When Ga2Sr3O6 (I4/mmm, tetragonal) is calculated with r2SCAN+SOC, the spin splitting ΔEVB is 0.00 meV, the coefficient α of the SOC-induced valence-band spin splitting is 0.00 eV Å, the conduction band spin-splitting energy is 0.00 meV and the conduction band spin splitting parameter αc is 0.00 eV Å.

We ran HSE06 on C5H8Cu2N4 (Pna21) and found that its calculated bandgap is 3.72 eV.

We ran r2SCAN on the Mössbauer signal from 119Sn nuclei in Sn3WNb12 (Pmmm, orthorhombic) and found that its mean IS (vs. CaSnO3 or SnO2) is 1.42 mm/s.

We ran r2SCAN+rVV10 on KAuI2 (R-3m) and found that its average Bader volume per K atom is 23.1 Å3, its average Bader volume per Au atom is 37.9 Å3 and its average Bader volume per I atom is 54.4 Å3.